Relaxed structures from a DFT study of interstitial Si near the interface of HfO2/SiO2 on Si(001)

They can include metastable forms and reference structures, such as a clean host or a free molecule. Learned potentials proposed many of the starting structures, and made any amorphous part.

A periodic cell (H4Hf33O130Si123), relaxed in r2SCAN:
290
Lattice="10.8885 0 0 0 10.8885 0 1.0762 -0.3654 37.9438" pbc="T T T"
O 2.873 2.742 0.125
O 8.337 8.122 0.18
Si 9.48 9.28 0.248
Si 4.052 3.868 0.27
Si 1.611 1.746 0.407
Si 2.024 7.06 0.362
Si 4.123 9.398 0.398
Si 7.22 6.982 0.483
Si 7.532 1.81 0.553
Si 9.204 3.592 0.587
Si 0.264 8.162 1.526
Si 2.849 0.064 1.596
Si 5.697 2.796 1.636
Si 8.508 0.034 1.699
Si 3.052 5.478 1.705
Si 5.654 8.211 1.726
Si 0.123 2.782 1.84
Si 8.332 5.398 1.781
Si 4.295 1.392 2.959
Si 9.808 6.809 2.982
Si 1.553 9.546 2.983
Si 7.057 9.588 3.03
Si 6.95 4.117 3.144
Si 1.585 4.174 3.056
Si 4.366 6.819 3.113
Si 9.807 1.31 3.179
Si 5.654 0.044 4.368
Si 8.374 2.721 4.426
Si 2.954 2.755 4.36
Si 0.24 5.507 4.426
Si 2.937 8.206 4.371
Si 8.428 8.183 4.353
Si 0.283 -0.035 4.478
Si 5.671 5.484 4.519
Si 4.311 9.56 5.749
Si 1.633 1.39 5.774
Si 7.006 1.379 5.769
Si 4.276 4.099 5.787
Si 9.759 4.108 5.761
Si 1.594 6.863 5.769
Si 7.084 6.854 5.79
Si 9.76 9.515 5.78
Si 2.978 0.037 7.146
Si 8.388 0.014 7.102
Si 0.241 2.747 7.119
Si 5.663 2.749 7.124
Si 2.937 5.491 7.122
Si 8.42 5.468 7.149
Si 0.231 8.178 7.149
Si 5.689 8.209 7.124
Si 4.342 1.399 8.511
Si 9.744 1.38 8.464
Si 1.589 4.135 8.481
Si 7.026 4.102 8.485
Si 4.322 6.829 8.481
Si 9.771 6.827 8.524
Si 1.597 9.548 8.486
Si 7.055 9.564 8.494
Si 11.085 -0.001 9.818
Si 8.375 2.728 9.84
Si 2.986 2.806 9.826
Si 2.979 8.203 9.845
Si 5.722 0.046 9.857
Si 5.678 5.467 9.853
Si 11.126 5.464 9.874
Si 8.395 8.193 9.87
Si 1.593 1.4 11.06
Si 9.709 4.107 11.185
Si 1.615 6.843 11.207
Si 7.019 6.832 11.222
Si 4.382 9.559 11.19
Si 7.054 1.38 11.277
Si 4.348 4.126 11.266
Si 9.735 9.555 11.257
Si 2.999 0.113 12.396
Si 11.092 2.68 12.415
Si 2.997 5.54 12.596
Si 8.368 5.475 12.58
Si 5.709 8.206 12.625
Si 11.141 8.195 12.571
Si 8.357 -0.02 12.684
Si 5.709 2.751 12.655
Si 1.558 4.066 13.695
Si 1.701 9.632 13.738
Si 4.31 1.338 13.932
Si 9.817 1.347 13.904
Si 9.766 6.837 13.928
Si 7.043 4.132 14.043
Si 4.283 6.944 14.044
Si 7.03 9.507 14.15
Si 0.587 0.217 15.145
Si 2.651 2.55 15.059
Si 10.971 5.201 15.066
Si 8.769 2.972 15.191
Si 3.314 8.806 15.214
Si 5.129 10.429 15.243
Si 5.878 5.792 15.311
Si 8.271 7.872 15.451
O 1.595 1.422 15.602
O 9.882 4.097 15.67
O 7.098 6.782 15.75
H 0.883 5.818 16.146
O 3.061 3.378 16.399
O 8.261 2.166 16.525
H 5.401 -0.03 16.644
O 11.217 10.292 16.551
O 5.135 5.459 16.724
O 2.514 8.7 16.677
O 8.944 8.129 16.934
Si 1.304 9.408 17.517
O 6.481 3.528 17.76
Si 7.891 2.755 17.989
Si 2.615 3.428 17.954
O 10.097 5.962 17.976
O 1.096 4.02 18.115
Si 5.358 4.645 18.093
Si 9.821 7.546 18.177
O 11.245 8.306 18.215
O 9.229 3.557 18.47
O 2.714 1.94 18.561
O 3.864 4.243 18.626
Si 10.521 4.545 18.654
O 1.982 10.312 18.684
O 7.513 1.629 19.053
O 6.048 5.484 19.286
O 5.045 8.297 19.403
Si 2.109 0.809 19.52
O 9.057 7.764 19.613
Si 3.552 7.835 19.783
O 0.627 1.339 19.934
O 6.779 10.182 20.023
O 10.685 4.763 20.24
Si 7.611 0.625 20.301
O 9.2 0.282 20.45
Si 6.356 5.188 20.84
O 2.978 0.592 20.861
Si 10.448 1.048 21.084
Hf 5.957 8.797 21.123
O 7.76 4.476 21.189
Si 9.239 7.966 21.212
O 5.127 4.293 21.435
O 6.364 6.674 21.511
O 3.862 8.106 21.549
O 10.586 8.704 21.595
O 7.14 1.264 21.704
O 2.917 5.786 21.806
Hf 9.683 4.449 21.852
O 10.078 2.407 21.953
O 7.9 8.577 21.964
O 9.291 6.54 22.062
O 2.801 3.149 22.206
Si 3.745 4.453 22.214
O 11.028 0.214 22.347
Si 2.631 7.294 22.454
O 5.281 10.244 22.552
Hf 3.168 1.025 22.778
O 11.258 4.81 23.171
Hf 0.72 9.219 23.187
Hf 7.561 6.664 23.302
O 2.602 9.933 23.282
Hf 6.55 0.814 23.524
O 4.891 1.954 23.585
O 1.589 1.767 23.749
O 6.454 5.03 23.817
O 3.791 4.628 23.877
Hf 10.43 1.507 23.982
O 8.409 1.95 24.041
O 8.839 4.85 23.967
O 5.854 7.633 24.017
O 3.347 7.292 24.062
Hf 1.814 3.801 24.188
Hf 4.459 9.223 24.21
O 11.456 7.799 24.654
O 10.662 10.556 24.746
Hf 10.4 6.009 24.753
O 8.719 7.448 24.783
O 6.249 10.12 24.89
Hf 7.483 3.595 24.996
Hf 5.021 5.938 24.963
O 3.732 0.309 25.081
O 10.987 3.05 25.267
O 6.557 1.647 25.54
O 1.364 5.475 25.483
Hf 4.531 2.203 25.724
O 2.699 2.996 25.911
O 5.575 4.007 25.916
Hf 2.162 7.305 26.025
O 3.735 8.774 26.107
O 6.677 6.285 26.323
O 3.754 6.015 26.509
O 8.603 9.769 26.52
O 9.764 5.987 26.623
Hf 6.829 -0.238 26.759
Hf 8.283 7.584 26.779
Hf 10.52 10.407 26.811
O 1.445 0.765 26.86
O 7.978 3.749 26.891
O 1.278 9.107 26.874
Hf 3.018 10.476 26.945
O 9.913 1.44 27.039
Hf 0.932 2.705 27.174
O 4.676 0.909 27.368
O 6.499 8.823 27.562
Hf 6.498 4.919 27.876
O 9.967 7.942 28.021
O 1.949 6.902 28.087
O 7.258 1.131 28.195
O 10.376 3.912 28.204
O 2.231 3.787 28.328
Hf 8.865 2.496 28.374
O 4.896 3.674 28.447
Hf 3.377 5.465 28.5
O 8.005 6.173 28.549
Hf 9.936 5.851 28.759
O 5.216 6.39 28.849
O 2.749 9.729 28.895
O 10.611 10.327 28.883
Hf 0.825 8.501 28.988
Hf 5.587 1.887 29.201
O 0.917 1.862 29.349
O 7.289 3.471 29.398
Hf 5.762 8.326 29.388
O 5.403 10.485 29.657
O 3.722 1.51 29.905
O 11.057 6.927 30.118
Hf 2.346 2.967 30.209
O 9.268 1.881 30.269
O 2.906 5.104 30.387
O 7.374 8.203 30.373
Hf 3.611 10.367 30.535
Hf 10.889 0.487 30.592
O 9.526 4.666 30.74
O 4.404 8.472 30.892
O 0.895 9.355 30.895
O 5.838 2.51 31.235
Hf 7.915 3.245 31.391
O 1.932 0.855 31.609
O 1.042 3.687 31.654
Si 7.7 8.403 31.942
Si 10.564 4.503 31.959
O 3.486 3.373 32.083
O 7.066 4.929 32.076
Hf 11.152 7.863 32.147
O 9.16 7.84 32.208
O 9.868 0.098 32.28
O 2.387 7.208 32.255
O 7.452 9.951 32.313
Si 4.822 2.595 32.513
Hf 2.503 5.181 32.465
O 7.792 1.707 32.623
O 11.225 5.81 32.627
O 3.198 9.833 32.701
O 6.49 7.589 32.759
Si 8.394 0.249 32.923
O 4.253 1.107 32.874
O 4.717 5.939 32.949
Si 2.735 0.471 32.996
Hf 4.048 7.948 32.957
O 9.746 3.59 33.062
Si 6.367 5.936 33.095
O 5.438 3.308 33.843
O 11.192 8.723 33.929
O 1.92 0.777 34.319
O 2.428 5.202 34.426
O 8.249 0.069 34.546
O 7.181 5.836 34.507
Si 9.973 3.44 34.724
O 3.406 7.621 34.814
O 11.5 2.883 35.061
O 9.252 7.471 35.237
O 3.481 2.544 35.321
O 8.776 2.515 35.252
O 9.633 4.917 35.275
Si 1.95 1.961 35.44
Si 5.108 2.8 35.373
Si 2.434 6.458 35.443
Si 10.749 8.143 35.361
O 6.19 1.57 35.528
Si 8.481 6.063 35.469
Si 7.803 1.245 35.56
O 11.815 6.984 35.732
O 5.441 3.817 36.605
O 10.808 9.235 36.593
O 1.864 1.278 36.907
O 2.87 5.895 36.905
O 7.866 6 36.972
O 8.16 0.786 37.057
H 5.848 9.603 37.13
H 10.767 3.651 37.202
O 4.119 7.896 37.864

A periodic cell (H4Hf33O130Si123), relaxed in r2SCAN:
290
Lattice="10.8885 0 0 0 10.8885 0 1.0762 -0.3654 37.9438" pbc="T T T"
O 2.852 2.753 0.13
O 8.314 8.136 0.176
Si 9.465 9.285 0.242
Si 4.038 3.871 0.27
Si 1.595 1.751 0.409
Si 2.008 7.067 0.365
Si 4.101 9.41 0.399
Si 7.202 6.989 0.475
Si 7.516 1.815 0.556
Si 9.183 3.599 0.587
Si 0.242 8.166 1.525
Si 2.828 0.073 1.601
Si 5.676 2.799 1.637
Si 8.491 0.039 1.699
Si 3.035 5.483 1.705
Si 5.633 8.216 1.72
Si 0.102 2.788 1.838
Si 8.309 5.406 1.779
Si 4.269 1.402 2.962
Si 9.781 6.819 2.982
Si 1.525 9.555 2.982
Si 7.031 9.597 3.026
Si 6.924 4.128 3.141
Si 1.559 4.184 3.053
Si 4.342 6.83 3.112
Si 9.782 1.32 3.179
Si 5.626 0.051 4.367
Si 8.345 2.732 4.424
Si 2.924 2.765 4.36
Si 0.211 5.516 4.424
Si 2.908 8.215 4.369
Si 8.398 8.192 4.352
Si 0.253 -0.026 4.478
Si 5.642 5.493 4.517
Si 4.277 9.571 5.747
Si 1.6 1.402 5.773
Si 6.973 1.392 5.767
Si 4.243 4.111 5.786
Si 9.726 4.121 5.759
Si 1.56 6.876 5.767
Si 7.05 6.865 5.789
Si 9.726 9.528 5.779
Si 2.942 0.049 7.144
Si 8.352 0.027 7.099
Si 0.205 2.758 7.117
Si 5.627 2.76 7.123
Si 2.901 5.503 7.12
Si 8.383 5.48 7.148
Si 5.652 8.22 7.122
Si 11.083 8.191 7.148
Si 4.301 1.412 8.51
Si 9.704 1.395 8.462
Si 6.985 4.116 8.484
Si 1.548 4.15 8.477
Si 4.281 6.843 8.48
Si 9.729 6.843 8.523
Si 1.556 9.564 8.485
Si 7.013 9.578 8.489
Si 11.041 0.014 9.818
Si 8.333 2.742 9.838
Si 2.941 2.821 9.822
Si 2.934 8.216 9.844
Si 5.678 0.055 9.855
Si 5.634 5.48 9.851
Si 11.082 5.48 9.869
Si 8.349 8.21 9.868
Si 1.544 1.421 11.059
Si 9.664 4.128 11.182
Si 1.563 6.86 11.205
Si 6.968 6.852 11.219
Si 4.334 9.57 11.189
Si 7.008 1.393 11.271
Si 4.298 4.142 11.263
Si 9.684 9.574 11.255
Si 2.95 0.13 12.388
Si 11.043 2.703 12.415
Si 5.66 2.762 12.644
Si 8.32 5.498 12.573
Si 2.941 5.556 12.593
Si 5.65 8.212 12.631
Si 11.086 8.212 12.569
Si 8.304 -0.002 12.685
Si 1.503 4.089 13.701
Si 1.641 9.658 13.727
Si 4.258 1.356 13.924
Si 9.755 1.381 13.902
Si 9.707 6.861 13.933
Si 6.986 4.153 14.022
Si 4.215 6.951 14.054
Si 6.967 9.525 14.147
Si 0.529 0.255 15.128
Si 2.608 2.574 15.056
Si 10.913 5.227 15.071
Si 8.704 3.009 15.188
Si 3.24 8.823 15.21
Si 5.062 10.443 15.24
Si 5.809 5.781 15.311
Si 8.19 7.885 15.449
O 1.549 1.446 15.591
O 9.821 4.125 15.676
O 7.017 6.793 15.726
H 0.82 5.849 16.153
O 3.035 3.385 16.401
O 8.164 2.221 16.514
O 11.141 10.339 16.534
H 5.338 -0.016 16.641
O 5.119 5.416 16.74
O 2.419 8.72 16.663
O 8.812 8.123 16.956
Si 1.206 9.432 17.494
Si 2.566 3.436 17.949
O 6.437 3.523 17.922
Si 7.848 2.729 18.02
O 10.008 5.962 17.986
O 1.043 4.029 18.07
Si 5.306 4.658 18.147
Si 9.712 7.546 18.185
O 11.11 8.349 18.166
O 9.199 3.52 18.498
O 2.644 1.943 18.55
O 3.802 4.249 18.647
Si 10.475 4.544 18.643
O 1.891 10.309 18.686
O 7.504 1.497 18.979
O 5.955 5.565 19.32
Si 2.024 0.82 19.508
O 8.984 7.768 19.638
O 11.412 1.334 19.879
Si 2.623 7.823 20.011
O 6.639 10.1 20.037
O 4.204 8.265 20.148
O 10.709 4.777 20.217
Si 7.53 0.535 20.269
O 9.125 0.21 20.475
Si 6.38 5.191 20.837
O 2.88 0.616 20.861
Si 10.368 1.041 21.052
O 7.834 4.549 21.096
Si 9.174 7.988 21.24
Hf 5.798 8.774 21.249
O 5.314 4.119 21.465
O 7.096 1.255 21.646
O 6.311 6.649 21.581
O 10.508 8.75 21.611
O 2.148 7.998 21.727
Hf 9.715 4.473 21.835
O 3.513 5.926 21.81
O 10.038 2.413 21.92
O 7.828 8.555 22.012
O 9.301 6.56 22.082
O 2.861 3.256 22.186
O 11.022 0.243 22.306
Si 3.962 4.425 22.266
Si 3.53 7.428 22.492
O 5.261 10.328 22.554
Hf 3.218 1.007 22.768
O 11.322 4.839 23.127
Hf 0.761 9.287 23.123
Hf 7.586 6.662 23.342
O 2.638 9.969 23.337
Hf 6.582 0.858 23.503
O 4.913 1.987 23.586
O 1.633 1.793 23.679
O 3.887 4.597 23.928
O 6.507 5.006 23.865
Hf 10.468 1.527 23.951
O 8.444 1.952 24.024
O 8.897 4.84 23.963
Hf 1.875 3.826 24.144
O 3.373 7.228 24.166
O 5.95 7.6 24.194
Hf 4.551 9.213 24.23
O 11.565 7.787 24.492
Hf 10.454 6.025 24.713
O 10.723 10.556 24.694
O 8.783 7.442 24.797
O 6.365 10.141 24.828
Hf 7.545 3.592 25.033
O 3.81 0.321 25.101
Hf 5.098 5.908 25.07
O 11.038 3.054 25.227
O 6.595 1.667 25.534
O 1.397 5.475 25.471
Hf 4.564 2.214 25.722
O 2.727 3 25.886
O 5.634 4.002 25.995
Hf 2.196 7.298 26.02
O 3.766 8.772 26.126
O 6.751 6.254 26.388
O 8.669 9.757 26.509
O 3.775 6.007 26.551
O 9.841 6.002 26.611
Hf 6.907 -0.238 26.723
O 1.488 0.766 26.837
Hf 8.347 7.567 26.794
O 1.295 9.09 26.844
Hf 10.579 10.421 26.785
O 8.04 3.742 26.924
Hf 3.07 10.48 26.939
O 9.952 1.449 26.997
Hf 0.978 2.714 27.142
O 4.704 0.936 27.38
O 6.535 8.846 27.547
Hf 6.555 4.896 27.945
O 9.996 7.929 28.048
O 1.973 6.896 28.093
O 7.303 1.115 28.183
O 10.43 3.895 28.194
O 2.277 3.779 28.319
Hf 8.921 2.472 28.379
O 4.93 3.686 28.52
Hf 3.417 5.464 28.527
O 8.076 6.147 28.583
Hf 10.003 5.834 28.759
O 5.261 6.395 28.868
O 2.774 9.729 28.883
O 10.652 10.33 28.855
Hf 0.858 8.494 28.98
Hf 5.62 1.86 29.207
O 0.947 1.853 29.343
O 7.339 3.437 29.409
Hf 5.788 8.346 29.376
O 5.425 10.492 29.665
O 3.749 1.502 29.913
O 11.103 6.918 30.125
Hf 2.373 2.96 30.203
O 9.305 1.856 30.277
O 2.897 5.104 30.397
O 7.401 8.221 30.356
Hf 3.622 10.362 30.535
Hf 10.922 0.473 30.585
O 9.569 4.641 30.736
O 4.427 8.472 30.885
O 0.924 9.348 30.885
O 5.878 2.481 31.245
Hf 7.954 3.224 31.402
O 1.958 0.841 31.608
O 1.074 3.66 31.671
Si 7.729 8.391 31.93
Si 10.599 4.485 31.962
O 3.525 3.37 32.068
O 7.088 4.91 32.066
Hf 11.179 7.849 32.138
O 9.186 7.817 32.189
O 9.903 0.077 32.279
O 2.411 7.198 32.259
O 7.486 9.933 32.325
Si 4.85 2.582 32.511
Hf 2.531 5.167 32.473
O 7.831 1.689 32.634
O 11.254 5.796 32.628
O 6.515 7.571 32.736
O 3.219 9.824 32.703
Si 8.433 0.229 32.929
O 4.27 1.101 32.884
O 4.738 5.928 32.941
Si 2.755 0.462 32.999
Hf 4.072 7.939 32.951
O 9.764 3.584 33.063
Si 6.389 5.921 33.081
O 5.455 3.302 33.844
O 11.203 8.718 33.92
O 1.93 0.77 34.316
O 2.449 5.195 34.434
O 7.197 5.827 34.495
O 8.28 0.058 34.554
Si 9.985 3.435 34.726
O 3.431 7.614 34.811
O 11.512 2.88 35.061
O 9.265 7.464 35.23
O 3.492 2.531 35.321
O 8.788 2.511 35.255
O 9.645 4.912 35.276
Si 1.959 1.954 35.437
Si 5.119 2.79 35.371
Si 2.451 6.458 35.441
Si 10.76 8.141 35.353
O 6.202 1.561 35.521
Si 8.492 6.059 35.463
Si 7.817 1.238 35.557
O 11.832 6.989 35.725
O 5.443 3.806 36.607
O 10.806 9.232 36.588
O 1.86 1.273 36.904
O 2.874 5.897 36.909
O 7.865 6.002 36.961
O 8.16 0.785 37.06
H 5.823 9.618 37.131
H 10.747 3.655 37.202
O 4.092 7.911 37.869

A periodic cell (H4Hf33O130Si123), relaxed in r2SCAN:
290
Lattice="10.8885 0 0 0 10.8885 0 1.0762 -0.3654 37.9438" pbc="T T T"
O 2.88 2.755 0.129
O 8.343 8.134 0.179
Si 9.484 9.292 0.246
Si 4.059 3.88 0.273
Si 1.618 1.758 0.409
Si 2.029 7.073 0.369
Si 4.131 9.41 0.407
Si 7.224 6.994 0.48
Si 7.536 1.819 0.556
Si 9.209 3.6 0.591
Si 0.267 8.174 1.529
Si 2.854 0.076 1.602
Si 5.701 2.805 1.64
Si 8.511 0.042 1.703
Si 3.056 5.487 1.71
Si 5.661 8.218 1.732
Si 0.128 2.789 1.844
Si 8.335 5.408 1.78
Si 4.299 1.402 2.965
Si 9.811 6.817 2.984
Si 1.557 9.555 2.987
Si 7.062 9.595 3.037
Si 6.955 4.126 3.146
Si 1.589 4.181 3.061
Si 4.371 6.827 3.119
Si 9.811 1.317 3.183
Si 5.657 0.05 4.374
Si 8.376 2.729 4.43
Si 2.957 2.762 4.368
Si 0.241 5.514 4.43
Si 2.94 8.213 4.375
Si 8.432 8.189 4.36
Si 0.285 -0.029 4.484
Si 5.675 5.489 4.524
Si 1.635 1.394 5.781
Si 7.009 1.386 5.774
Si 4.28 4.104 5.795
Si 9.761 4.113 5.766
Si 1.597 6.869 5.774
Si 7.086 6.858 5.797
Si 9.764 9.521 5.788
Si 4.313 9.565 5.755
Si 8.39 0.02 7.107
Si 0.242 2.749 7.125
Si 5.664 2.752 7.134
Si 2.94 5.496 7.127
Si 5.689 8.213 7.13
Si 2.979 0.039 7.154
Si 8.421 5.47 7.157
Si 0.234 8.181 7.157
Si 4.341 1.4 8.52
Si 9.745 1.382 8.474
Si 1.591 4.138 8.483
Si 7.028 4.103 8.496
Si 4.323 6.832 8.491
Si 9.773 6.829 8.532
Si 1.6 9.549 8.497
Si 7.057 9.568 8.497
Si 11.085 -0.002 9.828
Si 2.981 2.808 9.831
Si 5.722 0.043 9.864
Si 8.376 2.727 9.853
Si 5.679 5.468 9.861
Si 11.128 5.463 9.879
Si 2.979 8.201 9.861
Si 8.396 8.198 9.873
Si 1.587 1.405 11.07
Si 9.716 4.108 11.195
Si 1.611 6.837 11.221
Si 7.022 6.838 11.226
Si 4.387 9.556 11.203
Si 7.054 1.373 11.286
Si 4.344 4.127 11.27
Si 9.735 9.552 11.268
Si 3 0.118 12.396
Si 11.085 2.675 12.436
Si 2.991 5.532 12.61
Si 8.38 5.489 12.581
Si 5.714 8.197 12.643
Si 11.134 8.187 12.587
Si 8.355 -0.028 12.699
Si 5.704 2.749 12.652
Si 1.557 4.053 13.716
Si 1.7 9.632 13.727
Si 4.31 1.34 13.937
Si 9.799 1.347 13.93
Si 7.046 4.14 14.014
Si 9.765 6.832 13.966
Si 4.282 6.932 14.057
Si 7.041 9.493 14.173
Si 0.578 0.204 15.143
Si 2.647 2.534 15.082
Si 10.969 5.182 15.09
Si 8.736 2.983 15.203
Si 3.322 8.815 15.198
Si 5.136 10.43 15.237
Si 5.878 5.762 15.31
Si 8.262 7.85 15.507
O 1.593 1.398 15.611
O 9.873 4.079 15.685
O 7.073 6.769 15.783
H 0.896 5.788 16.165
O 3.052 3.338 16.436
O 8.135 2.23 16.528
O 11.193 10.265 16.535
H 5.39 -0.034 16.644
O 5.157 5.337 16.708
O 2.535 8.738 16.661
O 8.909 8.076 17.011
Si 1.296 9.391 17.497
O 10.093 5.887 17.937
Si 2.6 3.379 17.988
Si 7.862 2.71 18.05
O 6.468 3.533 18.053
O 1.077 3.954 18.146
O 11.276 8.231 18.143
Si 5.314 4.656 18.151
Si 9.86 7.468 18.191
O 9.21 3.507 18.496
O 2.717 1.895 18.6
O 3.825 4.229 18.662
Si 10.508 4.497 18.678
O 1.906 10.286 18.7
O 7.506 1.456 18.993
O 5.905 5.668 19.282
Si 2.043 0.779 19.541
O 6.881 9.804 19.532
O 9.252 7.628 19.702
O 0.58 1.356 19.923
Si 3.05 7.662 19.931
Si 7.706 0.225 19.999
O 9.297 -0.076 20.098
O 4.37 8.561 20.229
O 10.664 4.801 20.251
Si 10.198 1.049 20.848
Si 6.181 5.413 20.846
O 2.879 0.539 20.894
O 9.314 2.375 21.097
Hf 6.054 8.994 21.106
O 7.651 4.953 21.347
Si 9.426 7.878 21.291
O 5.124 4.31 21.423
O 7.16 0.41 21.543
O 2.435 7.464 21.496
O 6.033 6.864 21.571
O 10.698 8.744 21.703
Hf 9.588 4.234 21.762
O 7.98 8.408 21.904
O 9.546 6.516 22.246
O 10.66 0.451 22.308
O 2.837 3.088 22.263
Si 3.803 4.387 22.342
Si 2.582 6.339 22.638
O 5.117 10.159 22.553
Hf 3.194 0.946 22.792
O 10.941 3.32 22.93
O 1.2 5.59 23.088
Hf 7.562 6.58 23.154
O 2.554 9.802 23.25
Hf 11.497 9.539 23.301
Hf 6.599 0.704 23.471
O 4.981 1.871 23.482
O 1.65 1.549 23.843
O 8.358 2.001 23.819
O 8.937 4.808 23.917
O 6.486 4.987 23.866
Hf 10.397 1.663 24.006
O 3.887 4.371 24.037
O 3.263 7.088 24.028
O 5.804 7.564 24.059
Hf 1.71 3.723 24.177
Hf 4.411 9.106 24.198
O 11.493 7.921 24.537
Hf 10.39 6.17 24.582
O 8.618 7.437 24.693
O 6.261 10.096 24.814
O 10.601 10.631 24.78
O 3.772 0.25 25.03
Hf 7.52 3.582 24.989
Hf 5.042 5.885 25.027
O 11.024 3.024 25.403
O 6.615 1.629 25.465
O 1.227 5.462 25.529
Hf 4.529 2.23 25.596
O 2.693 2.941 25.916
O 5.626 3.961 26.001
Hf 2.105 7.239 26.037
O 3.68 8.711 26.059
O 6.647 6.29 26.357
O 3.71 5.978 26.52
O 9.768 6.113 26.502
O 8.568 9.776 26.484
Hf 6.803 -0.196 26.722
Hf 8.263 7.597 26.715
Hf 10.491 10.376 26.849
O 1.446 0.722 26.896
O 8.029 3.768 26.878
O 1.272 9.093 26.857
Hf 3.029 10.467 26.897
O 9.905 1.413 27.072
Hf 0.987 2.677 27.239
O 4.686 0.956 27.297
O 6.434 8.877 27.528
Hf 6.528 4.915 27.907
O 9.982 8.02 27.96
O 1.92 6.881 28.098
O 7.255 1.158 28.165
O 10.4 3.945 28.184
Hf 8.891 2.518 28.373
O 2.276 3.792 28.35
O 4.905 3.739 28.533
Hf 3.411 5.476 28.532
O 8.058 6.193 28.508
Hf 9.989 5.901 28.662
O 5.241 6.423 28.848
O 2.787 9.715 28.852
O 10.626 10.345 28.91
Hf 0.85 8.525 28.98
Hf 5.584 1.897 29.187
O 0.929 1.888 29.367
O 7.311 3.482 29.392
Hf 5.761 8.371 29.372
O 5.394 10.524 29.651
O 3.719 1.522 29.889
O 11.026 6.974 30.091
Hf 2.366 2.992 30.233
O 9.282 1.884 30.268
O 7.385 8.245 30.343
O 2.884 5.138 30.405
Hf 3.591 10.379 30.519
Hf 10.902 0.509 30.609
O 9.544 4.663 30.734
O 4.407 8.499 30.884
O 0.962 9.378 30.89
O 5.858 2.511 31.227
Hf 7.938 3.263 31.387
O 1.952 0.882 31.615
O 1.06 3.694 31.684
Si 7.71 8.429 31.916
Si 10.577 4.519 31.955
O 3.52 3.405 32.077
O 7.069 4.941 32.065
Hf 11.164 7.887 32.133
O 9.172 7.874 32.188
O 9.881 0.101 32.287
O 2.398 7.23 32.261
O 7.457 9.974 32.304
Si 4.849 2.615 32.511
Hf 2.515 5.203 32.479
O 7.817 1.728 32.626
O 11.237 5.837 32.607
O 6.504 7.605 32.731
O 3.218 9.858 32.7
Si 8.403 0.263 32.923
O 4.271 1.136 32.888
O 4.728 5.962 32.949
Si 2.759 0.495 33.001
Hf 4.061 7.971 32.954
O 9.758 3.617 33.068
Si 6.38 5.956 33.082
O 5.458 3.33 33.844
O 11.2 8.736 33.921
O 1.935 0.796 34.321
O 2.433 5.223 34.437
O 8.253 0.082 34.545
O 7.196 5.86 34.493
Si 9.985 3.458 34.727
O 3.421 7.642 34.814
O 11.512 2.902 35.063
O 9.264 7.487 35.232
O 8.792 2.526 35.255
O 3.493 2.566 35.322
O 9.641 4.933 35.283
Si 1.963 1.981 35.441
Si 5.121 2.819 35.373
Si 2.447 6.483 35.448
Si 10.758 8.163 35.356
O 6.201 1.588 35.528
Si 8.49 6.082 35.465
Si 7.814 1.259 35.56
O 11.829 7.011 35.736
O 5.451 3.832 36.611
O 10.81 9.254 36.592
O 1.875 1.294 36.907
O 2.88 5.915 36.909
O 7.868 6.021 36.965
O 8.168 0.797 37.058
H 5.856 9.615 37.14
H 10.774 3.657 37.206
O 4.125 7.909 37.875
